Calculated properties

compound & case & theory & remark & result \\
\hline
NH$_2$- and H-covered (10$\bar{1}$0) face of GaN (one NH$_2$ on each topmost gallium, one H on each topmost nitrogen) & etch step *NH + HBr(g) → Br (held as an anion, near the surface but with no covalent bond to it) + *NH-H (HBr splitting its H-Br bond), simulation cell of 0.99 nm² & r²SCAN+rVV10 & not checked against measurements; a barrierless path may exist; a higher saddle may lie on the way; a lower path may exist; the saddle covers only a later part of the step; the saddle may be that of another motion & transition-state energy minus the sum of the isolated reactant energies 0.55 eV; E$_a$,overall (largest value of later-state energy minus earlier-state energy) 2.23 eV \\
amorphous Si2N2O with 1.7 NH2, 3.4 OH and 3.4 NH per nm² & reaction NH2* + MeOH → OMe* + NH3 (surface group's replacement), 1.18 nm² cell & rev-vdW-DF2//r²SCAN+rVV10 & not checked against measurements; its edge-sharing tetrahedra may be unusually reactive; one patch of a glass that a learned potential made & energy of the activated complex with the isolated reactants taken as zero 0.31 eV; backward barrier from an intermediate 1.15 eV \\
amorphous Y2Si2O7 & reaction Y-O + NH3 → Y-NH2 + H-O of one molecule with one Y-O bond, at one 2.3 Å bond picked as typical, with the attacked Y bonded to 7 O, and the leaving O to 1 Si and 3 Y at angles of 98°, 105° and 129° to the bond & rev-vdW-DF2 on r²SCAN+rVV10 geometries & barely checked against measurements; a learned potential made the glass; other bonds change too; probably about 0.2 eV too low, to judge by coupled cluster on molecules; the search is unsure in glasses with a metal; the attacked bond doesn't fully break & energy of the transition state with respect to the separated reactants (free molecule and glass) 2.49 eV; activation barrier ΔE‡ referenced to the molecule's most stable precursor state at the bond 2.46 eV \\
SiOCN (amorphous, 11 at% H, model formula Si$_{40}$O$_{40}$N$_{18}$C$_{10}$H$_{14}$) & reaction Si-N + H2S → Si-SH + H-N of one molecule with one Si-N bond, at one 1.74 Å bond picked for a low transition state, with the attacked Si bonded to 1 O, 1 N and 2 C, and the leaving N to 1 H and 2 Si at angles of 113° and 121° to the bond & r²SCAN on r²SCAN+rVV10 geometries & barely checked against measurements; the glass is a bond-switching model; probably about 0.2 eV too low, to judge by coupled cluster on molecules; the attacked bond doesn't fully break & energy of the transition state with respect to the separated reactants (free molecule and glass) 0.67 eV; activation barrier ΔE‡ referenced to the molecule's most stable precursor state at the bond 0.77 eV \\
silicon (amorphous, hydrogenated, 10 at.% H, cell formula H$_{12}$Si$_{108}$) & reaction Si-H + H2S → Si-SH + H2 of one molecule with one Si-H bond, representative site, Si–H bond 1.5 Å, attacked Si bound to 1 H and 3 Si, leaving H bound to 1 Si & r²SCAN on r²SCAN+rVV10 geometries & barely checked against measurements; a learned potential made the glass; some cells of the glass have a lower form; probably about 0.2 eV too low, to judge by coupled cluster on molecules & energy of the transition state with respect to the separated reactants (free molecule and glass) 2.23 eV \\
InGaZnO$_4$ glass & reaction Zn-O + H2 → Zn-H + H-O of one molecule with one Zn-O bond, one site picked for a low TS, d(Zn–O) = 2.05 Å, CN(attacked Zn) = 4 O, CN(leaving O) = 2 Ga + 2 Zn, angles to the bond at O = 99°, 113°, 126° & r²SCAN+rVV10 & barely checked against measurements; a learned potential made the glass; other bonds change too; probably about 0.2 eV too low, to judge by coupled cluster on molecules; the search is unsure in glasses with a metal; reducing the cations instead may be far more favourable & energy of the transition state with respect to the separated reactants (free molecule and glass) 0.80 eV; activation barrier ΔE‡ referenced to the molecule's most stable precursor state at the bond 0.91 eV \\
SrTiO$_3$ glass & reaction Ti-O + H2 → Ti-H + H-O of one molecule with one Ti-O bond, for cleavage of an individual 1.79 Å Ti–O bond chosen for a low-lying transition state, target Ti bearing 5 O, departing O shared by 1 Ti and 3 Sr at 108°, 119° and 131° to that bond & PBE0-D3(BJ) on r²SCAN+rVV10 geometries & barely checked against measurements; a learned potential made the glass; other bonds change too; probably about 0.2 eV too low, to judge by coupled cluster on molecules; the search is unsure in glasses with a metal; reducing the cations instead may be far more favourable; the attacked bond doesn't fully break & energy of the transition state with respect to the separated reactants (free molecule and glass) 0.74 eV \\
clean titanium (0001) surface & reaction ZnEt2 → ZnEt* + Et* (dissociative adsorption), A = 1.19 nm² per surface cell & rev-vdW-DF2//r²SCAN+rVV10 & r2SCAN+rVV10 missed its lab check on barriers; its electronic state is in doubt; r2SCAN+rVV10's magnetism here may be an artefact & ΔE‡ measured from the infinitely separated reactants -1.65 eV; reverse barrier 1.36 eV \\
SiCO glass without hydrogen (carbon content 9 at.%, represented by Si$_{42}$C$_{10}$O$_{64}$) & reaction Si-C + HCl → Si-Cl + H-C of one molecule with one Si-C bond, scissile bond 1.97 Å, one site picked for a low-lying TS, Si reaction center bound to 2 O and 2 C, departing C bound to 4 Si at 84°, 104° and 129° from the scissile bond & r²SCAN+rVV10 & barely checked against measurements; the glass is a bond-switching model; probably about 0.2 eV too low, to judge by coupled cluster on molecules & energy of the transition state with respect to the separated reactants (free molecule and glass) 1.11 eV; activation barrier ΔE‡ referenced to the molecule's most stable precursor state at the bond 1.45 eV \\
β-Ga$_2$O$_3$(010), hydroxylated, terminal OH 5.8 nm⁻², bridging OH 5.8 nm⁻² & reaction O-H* + WF6 → O-WF5* + HF (first ligand exchange), A = 1.37 nm² per surface cell & RPBE//r²SCAN+rVV10 & r2SCAN+rVV10 missed its lab check on barriers; a higher saddle may lie on the way; a lower path may exist & ΔE‡ measured from the infinitely separated reactants 0.85 eV; reverse reaction barrier, largest minimum-to-saddle-point rise 0.87 eV; effective energy barrier including the desorption step (largest climb from any state to any later state) 0.85 eV \\
amorphous Si$_{36}$O$_{75}$H$_6$ cell representing SiO$_2$ with one OH per six silicon atoms & reaction Si-O + HBr → Si-Br + H-O of one molecule with one Si-O bond, scission of a representative 1.61 Å bond, with 4 O around the attacked silicon and 2 Si subtending 170° at the leaving oxygen & r²SCAN on r²SCAN+rVV10 geometries & barely checked against measurements; the glass is a bond-switching model; probably about 0.2 eV too low, to judge by coupled cluster on molecules; the attacked bond doesn't fully break; a higher saddle may lie on the way & energy of the transition state with respect to the separated reactants (free molecule and glass) 2.17 eV; activation barrier ΔE‡ referenced to the molecule's most stable precursor state at the bond 2.08 eV \\
otherwise H-covered 4H-SiC(0001) with bilayer steps & reaction CH3Cl(g) → CH3* + Cl* (dissociative adsorption) at two neighbouring atoms of a step's edge (bare C and bare C), 2.62 nm² cell & RPBE//r²SCAN+rVV10 & r2SCAN+rVV10 missed its lab check on barriers; a higher saddle may lie on the way; a spin crossing wasn't calculated & ΔE‡ measured from the infinitely separated reactants 1.59 eV; reverse barrier 3.33 eV \\